| compound | symmetry | system | functional | remark | result |
|---|---|---|---|---|---|
| WSeTe | - | two-dimensional (2D) nanosheet, +2.25% uniaxial strain along a shortest lattice vector | LDA | - | E_strain 5.391 meV atom⁻¹; in-plane uniaxial stress (+ tensile, − compressive) 2.342 N/m |
| trigonal Si2CGe | P3m1, no. 156 | +2% biaxial strain in the (10-10) plane, other dimensions held | PET-OMAD-S (machine-learned potential) | - | E_strain 10.48 meV atom⁻¹; mean in-plane stress (negative in compression) 5.369 GPa |
| CdO | Fm-3m | +0.8% uniaxial strain along [110] | PBE | - | E_strain 0.288 meV atom⁻¹; axial stress under uniaxial loading (tensile positive) 0.938 GPa |
| h-BN | P63/mmc | -1.5% uniaxial strain along [1-100] | LDA | - | E_strain 5.370 meV atom⁻¹; axial stress under uniaxial loading (tensile positive) -13.10 GPa |
| tetragonal Pt6PbSb | P4/mmm, no. 123 | -0.75% uniaxial strain along [110] | PBE | - | E_strain 0.327 meV atom⁻¹; axial stress under uniaxial loading (tensile positive) -0.795 GPa |
| orthorhombic CaCdZn | Ima2, no. 46 | -3% biaxial strain in the (001) plane | PET-OMAD-S (machine-learned potential) | - | E_strain 12.87 meV atom⁻¹; mean in-plane stress (negative in compression) -3.126 GPa |
| trigonal WTiCN | P-3m1, no. 164 | +1.5% biaxial strain in the (0001) plane | PBE | doubtful: it includes the strain energy of another functional's geometry | E_strain -2.545 meV atom⁻¹ |
| cubic zinc sulfide | - | -2% biaxial strain in the (111) plane | PBE | - | E_strain 8.071 meV atom⁻¹; mean in-plane stress (negative in compression) -3.119 GPa |
| monoclinic SiGe | Cm, no. 8 | +1.6% biaxial strain in the (010) plane, other dimensions held | Tersoff (force field) | - | E_strain 7.019 meV atom⁻¹; mean in-plane stress (negative in compression) 3.174 GPa |
| rhombohedral HfZrNi2Sn2 | R3m, no. 160 | +1.5% biaxial strain in the (11-20) plane | MACE-MPA-0 (machine-learned potential) | - | E_strain 6.260 meV atom⁻¹; mean in-plane stress (negative in compression) 3.380 GPa |
| rock-salt ZnO | Fm-3m | +0.5% biaxial strain in the (001) plane | WC | doubtful: it includes the strain energy of another functional's geometry | E_strain 0.599 meV atom⁻¹ |
| orthorhombic Cr3SiO8 | Pmmm, no. 47 | +2.4% uniaxial strain along [001], other dimensions held | PET-OMat-S (machine-learned potential) | - | E_strain 6.922 meV atom⁻¹; axial stress under uniaxial loading (tensile positive) 9.377 GPa |
| tetragonal Sn2SeTe | P4/mmm, no. 123 | +2.25% biaxial strain in the (100) plane | LDA | - | E_strain 8.896 meV atom⁻¹; mean in-plane stress (negative in compression) 2.196 GPa |
| trigonal MgCd2O3 | P-3m1, no. 164 | +1% biaxial strain in the (0001) plane | PBE | - | E_strain 1.575 meV atom⁻¹; mean in-plane stress (negative in compression) 2.190 GPa |
| hexagonal TaInS2 | P-6m2, no. 187 | +1.5% uniaxial strain along [1-100], other dimensions held | PET-OMAD-S (machine-learned potential) | - | E_strain 1.932 meV atom⁻¹; axial stress under uniaxial loading (tensile positive) 1.987 GPa |
| orthorhombic CdZnSSe | Pmm2, no. 25 | +2% biaxial strain in the (010) plane, other dimensions held | PBEsol | - | E_strain 7.684 meV atom⁻¹; mean in-plane stress (negative in compression) 2.688 GPa |
| trigonal InGaPAs | P3m1, no. 156 | -2.4% biaxial strain in the (0001) plane | PBEsol+D3 | - | E_strain 13.18 meV atom⁻¹; mean in-plane stress (negative in compression) -3.792 GPa |
| Fe5Co2 | Fmmm | -1.2% biaxial strain in the (001) plane | PET-OMat-S (machine-learned potential) | - | E_strain 3.287 meV atom⁻¹; mean in-plane stress (negative in compression) -3.928 GPa |
| tetragonal HgZn3S4 | P-4m2, no. 115 | +2.4% biaxial strain in the (001) plane | PBEsol | - | E_strain 5.414 meV atom⁻¹; mean in-plane stress (negative in compression) 1.723 GPa |
| trigonal TaWAl10 | P312, no. 149 | -1.2% uniaxial strain along [11-20] | PBE | - | E_strain 1.389 meV atom⁻¹; axial stress under uniaxial loading (tensile positive) -2.333 GPa |
| monoclinic TiNb2TaC4 | P2/m, no. 10 | -1.2% biaxial strain in the (100) plane | PET-OMat-S (machine-learned potential) | - | E_strain 5.285 meV atom⁻¹; mean in-plane stress (negative in compression) -6.382 GPa |
| B20 manganese monosilicide | - | +1.6% uniaxial strain along [111] | MACE-MPA-0 (machine-learned potential) | - | E_strain 2.632 meV atom⁻¹; axial stress under uniaxial loading (tensile positive) 4.475 GPa |
| orthorhombic InAlN2 | Pmn2_1, no. 31 | -1.5% biaxial strain in the (001) plane | PET-MAD-S 1.6 (machine-learned potential) | - | E_strain 6.826 meV atom⁻¹; mean in-plane stress (negative in compression) -5.800 GPa |
| trigonal PbBrI | P3m1, no. 156 | -0.8% biaxial strain in the (0001) plane | rev-vdW-DF2 | - | E_strain 0.469 meV atom⁻¹; mean in-plane stress (negative in compression) -0.232 GPa |
| trigonal Ba3Si6N4O9 | P3, no. 143 | +3% biaxial strain in the (0001) plane, other dimensions held | SevenNet-l3i5 (machine-learned potential) | - | E_strain 18.32 meV atom⁻¹; mean in-plane stress (negative in compression) 6.374 GPa |
| KLaSn2O6 | I-42m | -0.75% biaxial strain in the (001) plane | PBEsol | - | E_strain 1.459 meV atom⁻¹; mean in-plane stress (negative in compression) -2.107 GPa |
| ScGaO3 | P63/mmc | +1.2% biaxial strain in the (11-20) plane | PBEsol | - | E_strain 2.882 meV atom⁻¹; mean in-plane stress (negative in compression) 3.503 GPa |
| rhombohedral TiBiAl2O6 | R3, no. 146 | +1.5% shear strain between [11-20] and [1-100] | MACE-MPA-0 (machine-learned potential) | - | E_strain 0.559 meV atom⁻¹; τ_shear 1.119 GPa |
| BiSbI6 | - | sheet, +2% uniaxial strain along a shortest lattice vector | LDA | - | E_strain 1.040 meV atom⁻¹; in-plane uniaxial stress (+ tensile, − compressive) 0.278 N/m |
| ZrSnS4 | - | two-dimensional (2D) nanosheet, +2% uniaxial strain in its plane, at right angles to a shortest lattice vector | LDA | - | E_strain 2.416 meV atom⁻¹; in-plane uniaxial stress (+ tensile, − compressive) 1.102 N/m |
| tetragonal hafnium oxide | - | -2% uniaxial strain along [001] | PBEsol | - | E_strain 4.914 meV atom⁻¹; axial stress under uniaxial loading (tensile positive) -7.088 GPa |
| TiMoN2 | P3m1 | -1% biaxial strain in the (0001) plane | PET-OMat-S (machine-learned potential) | - | E_strain 3.686 meV atom⁻¹; mean in-plane stress (negative in compression) -6.090 GPa |